Calculated properties

AlCl6NaRb2 (space group #225) by r²SCAN+rVV10 => computed band gap 5.02 eV
ZrSiS4 (space group C2/m) by HSE06 hybrid DFT => computed band gap 1.90 eV
AuCaI (space group #129) by optB86b-vdW => computed band gap 0.00 eV
AsCe2NO (space group #119) by HSE06 hybrid DFT => computed band gap 0.72 eV
Ag2InRhF8 (space group P2) by r²SCAN+rVV10 => computed band gap 1.85 eV
Ba2O7SrZr2 (space group #139) by HSE06 hybrid DFT => computed band gap 4.77 eV
Ca2GaSi3 (space group #156) by r2SCAN meta-GGA => computed band gap 0.00 eV
Sc3IF8 (space group I4mm) by HSE06 hybrid DFT => computed band gap 2.78 eV
Rb6CdBr8F32 (space group P422) by HSE06 hybrid DFT => computed band gap 4.84 eV
GaSeI (space group R3m) by HSE06+D3 => computed band gap 0.97 eV
Li2Te3Ti (space group #12) by HSE06 hybrid DFT => computed band gap 0.61 eV
ordered In0.5Ga0.5S (space group #160) by HSE06 hybrid DFT => computed band gap 2.05 eV